Simulation summary

With GGA-PBEsol, we obtain for Mn2Ir (space group C2/m, no. 12) a density of states within about 0.2 eV of the Fermi energy of 0.989 states/eV per atom.

Calculations on Fe3IrN (space group Pm-3m, no. 221) with HSE (remark: doubtful: it includes the strain energy of another functional's geometry) yield a formation enthalpy of 0.0 eV/atom.

With TPSS, we obtain for Mg2AgAlS4 (space group Aem2, no. 39) (remark: doubtful: it includes the strain energy of another functional's geometry) a formation enthalpy of -1.1 eV/atom.

With HSE06+BSE, we obtain for La2Y3LuO9 (space group P3m1, no. 156) (-0.8% equibiaxial strain in (10-10)) a 589 nm refractive index with excitonic contributions included of 2.149.

Calculations on ordered In0.8Ga0.2P (space group I-4, no. 82) with AM05 (remark: doubtful: it includes the strain energy of another functional's geometry) yield a formation enthalpy of -0.2 eV/atom.

Calculations on HfZr4CN4 (space group R3m, no. 160) with r²SCAN yield a lattice parameter a of 3.254 angstrom, a cell length c of 39.82 angstrom, a crystallographic density D_x of 8.341 g/cm^3, an average nearest-neighbour interatomic distance of 2.276 angstrom, a minimum first-shell coordination distance d_min of Zr of 2.278 angstrom and a maximum distance from Zr to its first-shell neighbors of 2.375 angstrom.

Calculations on Sn2NiF6 (space group P-3, no. 147) (alternating spin-up and spin-down (0001) planes) with HSE yield a net magnetic moment μ of 0.0 μB/atom.

With SevenNet-l3i5+D3(BJ) (machine-learned potential), we obtain for Cs2PdS2 (space group Immm, no. 71) an average volume per atom of 29 Å3/atom.

With HSE, we obtain for Cs5KP2 (space group P-6m2) a calculated lowest direct bandgap of 0.771 eV.

With LDA, we obtain for ZrIrCo4 (space group F-43m, no. 216) (uniaxial strain ε = +1.5% along [001]) a density of states within about 0.2 eV of the Fermi energy of 1.407 states/eV per atom, a near-E_F spin polarization of -53.97 %, a maximum local spin moment of 1.343 Bohr magnetons, a magnetocrystalline anisotropy energy E_MCA (positive favors an easy axis) of 0.103 meV/atom, a uniaxial magnetocrystalline anisotropy constant K_u (positive for easy axis) of 1.359 MJ/m³ and an orbital moment m_orb of the most strongly magnetic element of 0.063 Bohr magnetons.

Calculations on PtCoO2 (space group R-3m, no. 166) (uniaxial strain ε = -1% along [1-100]) with MACE-MPA-0 (machine-learned potential) yield a strain energy of 0.481 meV/atom and an applied uniaxial stress (σ > 0 for tension) of -1.411 GPa.

With GGA-PBEsol, we obtain for In5GaAlAs7 (space group R3m, no. 160) an average volume per atom of 21 Å3/atom.

Calculations on NaCrHfTe4 (space group Cm, no. 8) (alternating spin-up and spin-down (110) planes) with GGA-PBEsol yield a net magnetic moment μ of 0.0 μB/atom.

With HSE, we obtain for Na2BaSrB2O6 (space group C2/m, no. 12) (C2/m ordering, 40% unlike pairs) a calculated band gap E_g of 5.5 eV.

With HSE, we obtain for TiCr2AlC2 (chromium titanium aluminium carbide) (space group P6_3/mmc, no. 194) (P = 10 GPa) a calculated band gap E_g of 0.0 eV.

Calculations on Cs2PdHg2Cl8 (space group C2/m) with HSE yield an average electron effective mass of 2.05 mₑ.

Calculations on TiIrRhCd (space group F-43m, no. 216) with r²SCAN yield a density of states within about 0.2 eV of the Fermi energy of 0.218 states/eV per atom and a mean Fermi speed of 4.011 10⁵ m/s.

Calculations on MgCrMn2B4 (space group Pmmm, no. 47) with GGA-PBEsol yield a compression modulus of 197 GPa.

Calculations on Nb7Rh6 (space group R-3m, no. 166) with SevenNet-0 (machine-learned potential) yield a lowest optical phonon frequency at Γ (imaginary shown as negative) of 52.63 1/cm.

With r2SCAN+rVV10, we obtain for C8H10N2 (space group P2_1/c, no. 14) a reciprocal of the direction-averaged inverse hole effective mass of 1.551 mₑ.

Calculations on KScIn2Br6 (space group R3, no. 146) (P = 3 GPa) with AM05 yield a calculated lowest direct bandgap of 2.529 eV.

Calculations on Sc3Sn (space group Pm-3m, no. 221) with SevenNet-0 (machine-learned potential) yield a longitudinal wave speed c_L in a polycrystal of 4.339 km/s, a v_t (polycrystal) of 1.669 km/s and a Debye temperature Θ_D from the average sound velocity of 198.0 K.

With HSE, we obtain for CdHgGe2P3As (space group P1) (remark: doubtful: it includes the strain energy of another functional's geometry) a formation enthalpy of -0.1 eV/atom.

With DD-r2SCANH, we obtain for NaTaF6 (space group Fm-3m) (+2% biaxial strain in the (111) plane) a calculated band gap E_g of 13.1 eV.

With MACE-MPA-0 (machine-learned potential), we obtain for MoCo4Al5 (space group P4/mmm, no. 123) (-3% equibiaxial strain in (100)) a strain energy of 16.59 meV/atom and an average in-plane stress (σ_xx + σ_yy)/2 (tensile > 0) of -7.066 GPa.

With HSE, we obtain for InGa2Al3As6 (space group P3m1) a calculated band gap E_g of 1.4 eV.

Calculations on ZrTaNi2Si4 (space group P4mm, no. 99) with GGA-PBEsol yield an average volume per atom of 14 Å3/atom.

Calculations on RbTe (space group Pbam) (+0.8% uniaxial strain along [100]) with LDA yield an average electron effective mass of 0.71 mₑ.

With r²SCAN, we obtain for K5HCl4 (space group R-3m, no. 166) an average volume per atom of 30 Å3/atom.

With GGA-PBEsol, we obtain for ScMn6Al2Ge4 (space group P-6m2, no. 187) (ferromagnetic configuration) a density of states within about 0.4 eV of the Fermi energy of 0.791 states/eV per atom, a near-E_F spin polarization of 34.74 % and a maximum local spin moment of 1.694 Bohr magnetons.

Calculations on SrBi2O6 (space group P-31m) (+1% uniaxial strain along [11-20]) with MACE-MPA-0+D3(BJ) (machine-learned potential) yield a strain energy of 0.546 meV/atom and an applied uniaxial stress (σ > 0 for tension) of 1.085 GPa.

Calculations on Fe4PdMn4 (space group I4/mmm) with r²SCAN yield a calculated band gap E_g of 0.0 eV.